Computed values

Q: What does DFT-PBEsol give for the (100) surface of SrCuIn3 [I4mm] (9.0 Å film)?
A: The work function is 3.7 eV.